Compound  Case  Method  Remark  Lower limit of log10 of the uptake rate on H-terminated Si over that on SiO2 (150 °C)  Lower limit of log10 of the uptake rate on H-terminated Si over that on SiO2 (250 °C)  Lower limit of log10 of the uptake rate on H-terminated Si over that on SiO2 (350 °C)  Upper limit of log10 of the uptake rate on H-terminated Si over that on SiO2 (150 °C)  Upper limit of log10 of the uptake rate on H-terminated Si over that on SiO2 (250 °C)  Upper limit of log10 of the uptake rate on H-terminated Si over that on SiO2 (350 °C)
hydrogen-terminated silicon (100) (2×1, one hydrogen per dimer atom) compared to amorphous SiO2 with 4.1 OH groups per square nanometer  initial uptake of bis(tert-butylimido)bis(dimethylamido)molybdenum with no inhibitor, p_precursor = 10 Pa  transition-state theory on r2SCAN+rVV10 (no better than guessing on published processes)  this method missed its lab check on sticking probabilities; first steps on ideal surfaces, not a film's selectivity; one patch of a glass that a learned potential made; the limits are for a further step that takes 1 s or no time; the slab has a lower form; this approach missed its lab check on selectivity; uptake on H-terminated Si may be too high; uptake on SiO2 may be too high  -5.8  -5.9  -5.9  -3.9  -4.4  -4.7